DFT results

Within harmonic transition-state theory on RPBE//rev-vdW-DF2, the reaction Mo(CH2CHCH2)(CO)* → Mo(CH2CHCH2)* + CO* on Mo(111) (remark: the saddle has no imaginary mode on a rigid slab) is found to have a log10 of the forward rate constant in s⁻¹ at 200 °C of 12.5, a log10 of the forward rate constant in s⁻¹ at 300 °C of 12.5, a log10 of the forward rate constant in s⁻¹ at 400 °C of 12.6 and a log₁₀(k_−1/s⁻¹), reverse step, per site with θ = 1 for each reacting adsorbate, T = 300 °C of 10.1. Within harmonic transition-state theory on r²SCAN+rVV10//rev-vdW-DF2, the reaction Ru(CH2CHCHCH)(PhEt)* → Ru(PhEt)* + CH2CHCHCH* on Ru(10-15) (PhEt: ethylbenzene) (remark: the same calculation in rev-vdW-DF2 missed its lab check on barriers) is found to have a log10 of the forward rate constant in s⁻¹ at 200 °C of 8.0, a log10 of the forward rate constant in s⁻¹ at 300 °C of 8.9, a log10 of the forward rate constant in s⁻¹ at 400 °C of 9.6 and a log₁₀(k_−1/s⁻¹), reverse step, per site with θ = 1 for each reacting adsorbate, T = 300 °C of 6.9. Within harmonic transition-state theory on r²SCAN+rVV10//rev-vdW-DF2, the surface reaction BF* + H* → HF* + B* on the Rh(211) surface (remark: the same calculation in rev-vdW-DF2 missed its lab check on barriers; the slab's lower magnetic state isn't used) is found to have a lg(k_f/s⁻¹) at 200 °C, site-normalised, unit coverages of -8.7, a lg(k_f/s⁻¹) at 300 °C, site-normalised, unit coverages of -4.9, a lg(k_f/s⁻¹) at 400 °C, site-normalised, unit coverages of -2.2 and a log₁₀(k_−1/s⁻¹), reverse step, per site with θ = 1 for each reacting adsorbate, T = 300 °C of 7.5.